N₃H₁₂KSn₄F₁₂ in R3, (101̄1) slab
functional: DFT (r2SCAN)
surface energy: 0.17 J/m²